First-principles data

r2SCAN+SOC predicts that the (001) surface of LaPtGe2 (Cmcm) (6.6 Å film) (remark: doubtful: it includes the strain energy of another functional's geometry) has a surface formation energy of 1.08 J/m^2. DFT-PBEsol gives the (110) surface of Pt2Ni3 (I4/mmm) (5.7 Å film) a surface formation energy of 2.39 J/m^2. DFT-HSE06 gives a neutral C vacancy (site 7 of 7) in Hf3TaNb3C7 (Cm) (42-atom cell, from the pure elements) (remark: doubtful: it includes the strain energy of another functional's geometry) a formation energy of -0.16 eV. DFT-r2SCAN gives a B-on-C substitution (B_C) in Ti4In2CO (P-3m1, No. 164) (on 1 of 4 sublattice sites) an a-axis length of 3.154 Å, a c lattice constant of 13.86 Å, a ⟨d_NN⟩ (dopant site, 6-fold coordination) of 2.173 Å and a ΔV_atom/V_atom of 1.601 %. PET-MAD-S 1.6 (machine-learned potential) gives the (100) surface of BaMoO4 (P21/m) (13.8 Å film) a surface formation energy of 0.41 J/m^2. HISS gives a (110)-oriented film of MgIr8 (approx. thickness: 12 Å, orientation: {100} (parent cubic basis)) a work function Φ of 5.50 eV. r2SCAN+D3(BJ)-ATM predicts that a neutral Zr vacancy (V_Zr) in Sc2Zr2Ag (I4/mmm, No. 139) (25-atom host supercell) has a N(E) within ~0.4 eV of E_F of 1.140 states/eV per atom. DFT-PBEsol predicts that a neutral Pd-on-Te antisite defect (Pd_Te) (4-fold site) in Pd3Te8 (R-3, No. 148) (supercell of 33 atoms, under palladium-rich conditions) has a formation energy of 0.51 eV. DFT (LDA) gives a neutral Mn vacancy (V_Mn) in Cs2TlMnCl6 (Fm-3m, No. 225) (40-atom host supercell) a N(E) within ~0.4 eV of E_F of 0.071 states/eV per atom, a degree of spin polarisation around E_F of 51.55 %, a net spin magnetization integrated over the cell of 14.94 μB and a maximum spin magnetic moment on a single atom of 4.620 μB. r2SCAN+rVV10 predicts that Mg4Pd5Au(110) surface (P4/mmm, No. 123) (film 4.5 angstroms in thickness) has a calculated electronic band gap of 0.00 eV. DFT-HSE06 predicts that Sr2Pd2Ga(100) surface (Fdd2, No. 43) (film 10.1 angstroms in thickness) has a N(E) within ~0.2 eV of E_F of 0.561 states/eV per atom. DFT-HSE06 predicts that a neutral Ca vacancy (V_Ca) in Ca2Pt3CuAl4 (P-4m2, No. 115) (30 atoms per supercell, pure elements as reference) (remark: doubtful: it includes the strain energy of another functional's geometry) has a formation energy of 3.18 eV. DFT-HSE06 gives Sc2InN3(010) surface (Pmmn, No. 59) (film 6.8 angstroms in thickness) a calculated electronic band gap of 2.21 eV. DFT-HSE06 gives ScNb2B6(10-10) surface (P6/mmm, No. 191) (film 4.6 angstroms in thickness) a calculated electronic band gap of 0.00 eV. SevenNet-0+D3(BJ) (machine-learned potential) gives a neutral Se vacancy (V_Se) (next to 1 Cd, 2 Hg and 1 Zn) in ordered Cd0.25Hg0.25Zn0.5Se (Pm, No. 6) (32 atoms per supercell, pure elements as reference) a formation energy of 1.14 eV. DFT-r2SCAN predicts that a neutral Pt vacancy (V_Pt) (4-fold site) in LaPt4Zn2Al (R-3m, No. 166) (32-atom host supercell) has a N(E) within ~0.4 eV of E_F of 0.395 states/eV per atom. DFT-r2SCAN predicts that NiF3(11-20) surface (R-3, No. 148) (film 7.2 angstroms in thickness) has a magnetic moment per atom of 0.25 μB per atom. vdW-DF-cx gives a La-on-Ba substitution (La_Ba) (site 2 of 2) in Ba2NiP (R3m, No. 160) (on 1 of 14 sublattice sites) (remark: doubtful: it includes the strain energy of another functional's geometry) a ΔE_sub of -0.25 eV. DFT-PBEsol gives Ti4NbGe3 (I4/mcm, No. 140) a N(E) within ~0.4 eV of E_F of 0.867 states/eV per atom. DFT-PBEsol gives a neutral Sc vacancy (V_Sc) (next to 4 Au, 4 Rh and 6 Sc) in Sc3RhAu2 (P4/mmm, No. 123) (24 atoms per supercell, pure elements as reference) a formation energy of 2.86 eV. DFT (LDA) predicts that ordered CaAgTeI0.75Cl0.25 (Cm, No. 8) (remark: doubtful: it includes the strain energy of another functional's geometry) has a formation energy of -1.25 eV atom⁻¹. vdW-DF-C09 predicts that ScPdP(010) surface (Pnma, No. 62) (film 7.6 angstroms in thickness) (remark: doubtful: it includes the strain energy of another functional's geometry) has a surface formation energy of 2.11 J/m^2. MACE-MPA-0 (machine-learned potential) gives a Ga-on-B substitution (Ga_B) in hexagonal VB2 (on 1 of 16 sublattice sites) a ΔE_sub of 3.68 eV. DFT-r2SCAN predicts that a Ru-on-Ir substitution (Ru_Ir) in Mg2IrInO6 (R3, No. 146) (on 1 of 4 sublattice sites) (remark: not the ground state; doubtful: the cells may differ in a second way, such as a distortion that only some of them made, so their differences needn't come from the stated change) has a calculated HOMO-LUMO gap of 0.123 eV.